Calculated properties

Q: What does PET-MAD-S 1.6 (machine-learned potential) give for orthorhombic Hg₄MgZnSe₄Te₂ (space group No. 21)?
A: The isotropic shear modulus μ (Hill approximation) is 15.80 GPa, the VRH Young's modulus is 42.50 GPa, the maximum zone-centre vibrational frequency of the computational cell is 271.9 cm-1, the mixing enthalpy with respect to I4̄m2 Hg₂ZnSe₂Te and I4̄m2 Hg₂MgSe₂Te is -0.184 meV per atom, the ν (Hill average) is 0.345 and the speed of sound (longitudinal, polycrystalline) is 3.128 km/s.

Q: What does MACE-MPA-0 (machine-learned potential) give for Sn4PbSe5 (space group I4/m) (at 4 GPa)?
A: The lowest q = 0 optical phonon frequency ν_opt (minus sign if imaginary) is 39.66 cm-1.

Q: What does DFT (PBEsol) give for Ti6Al3CN2 (space group C2/m) (on the lattice of Hf6Al3CN2)?
A: The lowest q = 0 optical phonon frequency ν_opt (minus sign if imaginary) is 127.8 cm-1.

Task: estimate the DFT (r2SCAN) result for orthorhombic Mg₂Zn₂STe₃ (space group No. 25).
Answer: lattice constant a 4.287 Å, unit-cell parameter b 8.690 Å, lattice constant c 6.089 Å, D_calc 4.350 g/cc, average distance from each atom to its closest neighbor 2.550 Å and shortest center-to-vertex distance in the S coordination polyhedron 2.456 Å

Q: What does MVS give for monoclinic BeCuGaSe₃ (space group No. 8) (remark: doubtful)?
A: The direction-averaged hole mass mh (harmonic mean) is 0.962 mₑ.

Q: What does DFT (r2SCAN) give for orthorhombic TiIrRhCu (space group No. 47)?
A: The total EPC strength λ is 0.450 and the conduction-electron mean free path at 300 K is 3.738 nm.

Q: What does HISS give for monoclinic HfSe₃ (space group No. 11)?
A: The calculated band gap Eg is 1.30 eV.
In experiments on it, the optical gap is 1.02 eV (ZrSe3 type, diffuse reflectance spectroscopy).

Q: What does r2SCAN+D3(BJ)+SOC give for rhombohedral K₅CuSbAs (space group No. 160)?
A: The volume per atom is 32.2 A^3/atom.

Task: estimate the HISS result for rhombohedral BaSiF₆ (space group No. 166) (uniaxial [0001] strain of +2%).
Answer: lowest q = 0 optical phonon frequency ν_opt (minus sign if imaginary) 30.92 cm-1

Task: estimate the hybrid DFT (HSE06) result for orthorhombic PdSb₂ (space group No. 58) (remark: without LO-TO splitting).
Answer: highest Γ-point phonon frequency 211 cm-1

Q: What does DFT (r2SCAN) give for rhombohedral CdSiN₂ (space group No. 166)?
A: The N(E) within ~0.2 eV of EF is 0.164 states/eV per atom and the avg. Fermi velocity vF is 2.222 10⁵ m/s.

Q: What does DFT-LDA give for trigonal As₂Se₃ (space group No. 164)?
A: The formation energy from the elements is -0.12 eV atom⁻¹.
Measurements on As2Se3 (phase not stated) find a formation enthalpy of -24.5 kcal/mol (298 K).

Task: estimate the revTPSS result for tetragonal Cd₄SnSb (space group No. 123) (same cell size and shape as Mg₄SnSb).
Answer: N(E) within ~0.2 eV of EF 0.364 states/eV per atom

Task: estimate the DFT (r2SCAN) result for tetragonal Y₂RuZn₂ (space group No. 139) (same cell size and shape as Sc₂RuZn₂).
Answer: bulk resistivity × MFP, c direction 9.443 10⁻¹⁶ Ω m²

Q: What does DFT (PBEsol) give for RbMgH2F (space group P4/mmm) (+1.5% uniaxial strain along [110])?
A: The calculated band gap Eg is 2.48 eV.

Task: estimate the DFT (PBEsol) result for orthorhombic HfPd₅ (space group No. 65).
Answer: N(E) within ~0.2 eV of EF 0.452 states/eV per atom